formula; symmetry; theory; BR (300 K, r2SCAN) [GPa]; observed
CaAgSb; P63mc; r²SCAN, Reuss's bound at 300 K; 47.2; -
Li3TmZn5; P-3m1; r²SCAN, Reuss's bound at 300 K; 52.4; -
sulvanite-type copper tantalum sulfide; -; r²SCAN, Reuss's bound at 300 K; 40.1; -
wurtzite beryllia; -; r²SCAN, Reuss's bound at 300 K; 215; bulk modulus 220 GPa (room temperature or extrapolated to static limit)
SrBiO2I; Cmcm; r²SCAN, Reuss's bound at 300 K; 35; -
Al4Si7P5; P-4m2; r²SCAN, Reuss's bound at 300 K; 89.6; -
GeSi2O6; P21/c; r²SCAN, Reuss's bound at 300 K; 25.8; -
Li2LaIn; Fm-3m; r²SCAN, Reuss's bound at 300 K; 37.6; -